Relaxed structures from a DFT study of NiSi (Pnma); MnP-type structure, axes b < a < c, in hydrostatic tension

They can include metastable forms, forms that only their symmetry keeps from distorting, and reference structures, such as a clean host or a free molecule. Many lattices were held, and may come from another functional.

The crystal (NiSi), relaxed in r2SCAN with its hydrostatic tensile strain held at 0.8%:
{"group": "Pnma", "cell": {"a": 5.15, "b": 3.363, "c": 5.624}, "sites": [["Ni", "4c", 0.0066, 0.25, 0.3096], ["Si", "4c", 0.18, 0.25, 0.9176]]}

The crystal (NiSi), relaxed in r2SCAN with its hydrostatic tensile strain held at 2%:
{"group": "Pnma", "cell": {"a": 5.21, "b": 3.393, "c": 5.709}, "sites": [["Ni", "4c", 0.0048, 0.25, 0.8079], ["Si", "4c", 0.1816, 0.25, 0.4189]]}

The crystal (NiSi), relaxed in r2SCAN with its hydrostatic tensile strain held at 4%:
{"group": "Pnma", "cell": {"a": 5.302, "b": 3.447, "c": 5.852}, "sites": [["Ni", "4c", 0.0021, 0.25, 0.6959], ["Si", "4c", 0.1844, 0.25, 0.0789]]}

The crystal (NiSi), relaxed in r2SCAN with its hydrostatic tensile strain held at 6%:
{"group": "Pnma", "cell": {"a": 5.372, "b": 3.518, "c": 5.992}, "sites": [["Ni", "4c", 0.0007, 0.25, 0.7992], ["Si", "4c", 0.1875, 0.75, 0.5777]]}

The crystal (NiSi), relaxed in r2SCAN with its hydrostatic tensile strain held at 8%:
{"group": "Pnma", "cell": {"a": 5.421, "b": 3.597, "c": 6.141}, "sites": [["Ni", "4c", 0.0039, 0.75, 0.7922], ["Si", "4c", 0.1908, 0.25, 0.5764]]}

The crystal (NiSi), relaxed in r2SCAN with its hydrostatic tensile strain held at 12%:
{"group": "Pnma", "cell": {"a": 5.21, "b": 3.789, "c": 6.719}, "sites": [["Ni", "4c", 0.0018, 0.75, 0.7502], ["Si", "4c", 0.2031, 0.25, 0.9231]]}

The crystal (NiSi), relaxed in r2SCAN with its hydrostatic tensile strain held at 10%:
{"group": "Pnma", "cell": {"a": 5.455, "b": 3.674, "c": 6.31}, "sites": [["Ni", "4c", 0.0083, 0.25, 0.783], ["Si", "4c", 0.1929, 0.75, 0.574]]}

The crystal (NiSi), relaxed in PBEsol with its hydrostatic tensile strain held at 0.8%:
{"group": "Pnma", "cell": {"a": 5.147, "b": 3.376, "c": 5.577}, "sites": [["Ni", "4c", 0.0083, 0.25, 0.3117], ["Si", "4c", 0.1801, 0.25, 0.9143]]}

The crystal (NiSi), relaxed in PBEsol with its hydrostatic tensile strain held at 2%:
{"group": "Pnma", "cell": {"a": 5.21, "b": 3.399, "c": 5.669}, "sites": [["Ni", "4c", 0.0066, 0.25, 0.3098], ["Si", "4c", 0.182, 0.25, 0.9161]]}

The crystal (NiSi), relaxed in PBEsol with its hydrostatic tensile strain held at 4%:
{"group": "Pnma", "cell": {"a": 5.306, "b": 3.451, "c": 5.811}, "sites": [["Ni", "4c", 0.0037, 0.25, 0.1935], ["Si", "4c", 0.185, 0.25, 0.5822]]}

The crystal (NiSi), relaxed in PBEsol with its hydrostatic tensile strain held at 6%:
{"group": "Pnma", "cell": {"a": 5.385, "b": 3.515, "c": 5.951}, "sites": [["Ni", "4c", 0.0007, 0.25, 0.3025], ["Si", "4c", 0.1884, 0.25, 0.9192]]}

The crystal (NiSi), relaxed in PBEsol with its hydrostatic tensile strain held at 8%:
{"group": "Pnma", "cell": {"a": 5.445, "b": 3.59, "c": 6.094}, "sites": [["Ni", "4c", 0.0023, 0.75, 0.2029], ["Si", "4c", 0.1927, 0.25, 0.4201]]}

The crystal (NiSi), relaxed in PBEsol with its hydrostatic tensile strain held at 10%:
{"group": "Pnma", "cell": {"a": 5.482, "b": 3.675, "c": 6.245}, "sites": [["Ni", "4c", 0.0056, 0.75, 0.7098], ["Si", "4c", 0.1974, 0.25, 0.9206]]}

The crystal (NiSi), relaxed in PBEsol with its hydrostatic tensile strain held at 12%:
{"group": "Pnma", "cell": {"a": 5.16, "b": 3.835, "c": 6.661}, "sites": [["Ni", "4c", 0.0065, 0.25, 0.7497], ["Si", "4c", 0.2304, 0.25, 0.4151]]}

The crystal (NiSi), relaxed in PBEsol with its hydrostatic tensile strain held at 14%:
{"group": "Pnma", "cell": {"a": 5.333, "b": 3.647, "c": 7.113}, "sites": [["Ni", "4c", 0.0796, 0.75, 0.64], ["Si", "4c", 0.1993, 0.75, 0.3135]]}

The crystal (NiSi), relaxed in PBEsol with its hydrostatic tensile strain held at 10.88%:
{"group": "Pnma", "cell": {"a": 5.49, "b": 3.708, "c": 6.329}, "sites": [["Ni", "4c", 0.0072, 0.75, 0.7862], ["Si", "4c", 0.1998, 0.25, 0.5785]]}

The crystal (NiSi), relaxed in PBEsol with its hydrostatic tensile strain held at 10.88%:
{"group": "Pnma", "cell": {"a": 5.115, "b": 3.803, "c": 6.578}, "sites": [["Ni", "4c", 0.0006, 0.75, 0.2496], ["Si", "4c", 0.2493, 0.25, 0.4168]]}

The crystal (NiSi), relaxed in RPBE with its hydrostatic tensile strain held at 0.8%:
{"group": "Pnma", "cell": {"a": 5.255, "b": 3.392, "c": 5.727}, "sites": [["Ni", "4c", 0.0066, 0.25, 0.1899], ["Si", "4c", 0.1797, 0.25, 0.5815]]}

The crystal (NiSi), relaxed in RPBE with its hydrostatic tensile strain held at 2%:
{"group": "Pnma", "cell": {"a": 5.315, "b": 3.424, "c": 5.814}, "sites": [["Ni", "4c", 0.005, 0.25, 0.1917], ["Si", "4c", 0.1812, 0.25, 0.5803]]}

The crystal (NiSi), relaxed in RPBE with its hydrostatic tensile strain held at 4%:
{"group": "Pnma", "cell": {"a": 5.403, "b": 3.487, "c": 5.952}, "sites": [["Ni", "4c", 0.0022, 0.25, 0.8047], ["Si", "4c", 0.184, 0.25, 0.4212]]}

The crystal (NiSi), relaxed in RPBE with its hydrostatic tensile strain held at 6%:
{"group": "Pnma", "cell": {"a": 5.473, "b": 3.566, "c": 6.083}, "sites": [["Ni", "4c", 0.0007, 0.25, 0.3002], ["Si", "4c", 0.1868, 0.75, 0.0783]]}

The crystal (NiSi), relaxed in RPBE with its hydrostatic tensile strain held at 8%:
{"group": "Pnma", "cell": {"a": 5.542, "b": 3.642, "c": 6.22}, "sites": [["Ni", "4c", 0.0042, 0.25, 0.7951], ["Si", "4c", 0.19, 0.75, 0.5774]]}

The crystal (NiSi), relaxed in RPBE with its hydrostatic tensile strain held at 10%:
{"group": "Pnma", "cell": {"a": 5.599, "b": 3.712, "c": 6.382}, "sites": [["Ni", "4c", 0.0093, 0.75, 0.7866], ["Si", "4c", 0.1913, 0.25, 0.5742]]}

The crystal (NiSi), relaxed in RPBE with its hydrostatic tensile strain held at 12%:
{"group": "Pnma", "cell": {"a": 5.651, "b": 3.781, "c": 6.548}, "sites": [["Ni", "4c", 0.0158, 0.25, 0.2256], ["Si", "4c", 0.187, 0.75, 0.4315]]}

The crystal (NiSi), relaxed in RPBE with its hydrostatic tensile strain held at 13%:
{"group": "Pnma", "cell": {"a": 5.669, "b": 3.797, "c": 6.673}, "sites": [["Ni", "4c", 0.0206, 0.25, 0.7352], ["Si", "4c", 0.1811, 0.75, 0.935]]}

The crystal (NiSi), relaxed in RPBE with its hydrostatic tensile strain held at 12.5%:
{"group": "Pnma", "cell": {"a": 5.667, "b": 3.796, "c": 6.592}, "sites": [["Ni", "4c", 0.0177, 0.75, 0.7294], ["Si", "4c", 0.1845, 0.25, 0.9334]]}

The crystal (NiSi), relaxed in RPBE with its hydrostatic tensile strain held at 11.05%:
{"group": "Pnma", "cell": {"a": 5.64, "b": 3.749, "c": 6.453}, "sites": [["Ni", "4c", 0.0125, 0.75, 0.2814], ["Si", "4c", 0.1894, 0.25, 0.0717]]}
